At the r2SCAN+D3(BJ) level, Ga2Li3 (10-11) (R-3m) (10.9 Å film) shows a vacuum work function of 3.1 eV.

According to GW (G₀W₀@PBE), W3MoS5Te3 (Pm) has a calculated bandgap of 1.1 eV.

At the DFT-PBE level, the (11-20) surface of MgZn2O3 (P3m1) (4.9 Å film) shows an average nearest-neighbor distance of 1.905 angstrom, a film thickness (nucleus to nucleus) of 3.302 angstrom and a minimum interatomic distance of 1.861 angstrom.

At the DFT-r2SCAN level, the (11-20) surface of GaAlAs2 (P3m1) (8.0 Å film) shows an electron affinity of 3.8 eV.

According to DFT-PBEsol, Zn2Ag2LaNa (010) (Cm) (4.7 Å film) has a near-Fermi-level density of states (DOS, window half-width ≈ 0.2 eV) of 0.649 states/eV per atom.

According to DFT-PBEsol, a V_O^0 center (next to 1 Ge and 1 Ta) in NaGeTaO5 (C2/c) (32-atom cell, from the pure elements) has an E_f of 3.7 eV.

According to WC, a two-dimensional structure of AlBN2 has an electron affinity of 1.9 eV.

At the DFT-r2SCAN level, a V_Al^0 center in ordered Nb3Al0.5In0.5 (Pm-3) (32-atom cell) shows an average outward displacement of the defect's nearest neighbors of 0.059 angstrom and a largest atomic shift in the host crystal of 0.074 angstrom.

According to PET-OMat-S (machine-learned potential), MoNb (010) (Cmmm) (18.2 Å film) has a γ_surf of 2.4 J m⁻².

At the DFT-PBEsol level, a V_Sn^0 center in SnKP (P6_3mc) (24-atom cell) (remark: doubtful: the moment doesn't fit the electron count, so bands are partly filled on this k-mesh) shows a total magnetic moment per cell of 0.889 μ_B and a largest atomic spin magnetic moment of 0.102 μ_B.

At the DFT-r2SCAN level, LiMnF3 (R-3) shows a cell parameter a of 5.226 angstrom and a lattice parameter c of 13.88 angstrom.

According to vdW-DF-cx, the (100) surface of In4S5Se (C2) (19.5 Å film) has a calculated bandgap of 0.4 eV.